DFT results

| Compound | Space group | Method | Result |
|---|---|---|---|
| RbRe2O4F7 | P2/c | r²SCAN+rVV10 | size of the Re NMR quadrupolar coupling CQ 1579 MHz; highest-frequency Re NQR line 468 MHz |
| tetragonal Al3Co2V | P4/mmm | r²SCAN | size of the Co NMR quadrupolar coupling CQ 25.5 MHz; highest-frequency Co NQR line 5.47 MHz |
| rhombohedral K8HI4Br3 | R-3m | r²SCAN+rVV10 | size of the Br NMR quadrupolar coupling CQ 18.4 MHz; highest-frequency Br NQR line 9.78 MHz |
| Y3RuIn | Fmmm | r²SCAN | size of the In NMR quadrupolar coupling CQ 38.4 MHz; highest-frequency In NQR line 6.33 MHz |
| orthorhombic BiPt10La | Pmmm | r²SCAN | size of the Bi NMR quadrupolar coupling CQ 523 MHz; highest-frequency Bi NQR line 86.9 MHz |
| tetragonal CuDyOSe | P4/nmm | r²SCAN | size of the O NMR quadrupolar coupling CQ 0.547 MHz; highest-frequency O NQR line 0.164 MHz; Vzz(Se) 2.78 ×10²¹ V/m²; asymmetry parameter of the electric field gradient at Se 0.00 |
| hexagonal strontium monoaluminate (SrAl2O4) | P6_122 | r²SCAN | size of the Al NMR quadrupolar coupling CQ 2.66 MHz; highest-frequency Al NQR line 0.784 MHz |
| orthorhombic Cu4Co3Hf2 | Fmmm | r²SCAN | size of the Cu NMR quadrupolar coupling CQ 17.0 MHz; highest-frequency Cu NQR line 9.35 MHz |